formula	symmetry	method	remark	energy of formation [eV per atom]
NaInSeTe	R3m	vdW-DF-C09	-	-0.61
Zn2N	Pnnm	r2SCAN meta-GGA	-	0.28
Nb2VB4	Immm	RPA@r²SCAN	-	-0.76
TiTe4	P4/mcc	vdW-DF-cx	-	-0.42
FeNiCo2Ge8	Immm	OFR2	doubtful: it includes the strain energy of another functional's geometry	-0.02
BaMg7O8	P-6m2	AM05	-	-2.39
La4Ga2SiGe5	C2	HSE06 hybrid DFT	-	-0.79
Ta3Mo5	Im-3m	DFT-LDA	-	-0.16
BaCdCO3F2	P63/m	GGA-PBEsol	-	-2.31
Ge2AlGa3O8	P1	r2SCAN meta-GGA	-	-1.97
Y2S2Te	P-3m1	DFT-LDA	-	-2.00
Sr2Ca4Te3Se3	C2/m	r²SCAN+D3(BJ)	doubtful: it includes the strain energy of another functional's geometry	-2.14
SrCu2SiTe4	I222	r2SCAN meta-GGA	-	-0.51
CsLiZnO2	I-4m2	GGA-PBEsol	-	-1.57
In3GaAsN2Sb	Cm	rVV10	doubtful: it includes the strain energy of another functional's geometry	0.08
FrCsPtH2	Cmcm	MS2	-	-0.23